Simulation summary

Formula  Symmetry  Theory  Energy of mixing from CsRhSe2 and CsRhS2 in the R-3m structure [meV/atom]
CsRhSeS  R3m  GGA-PBEsol  5.295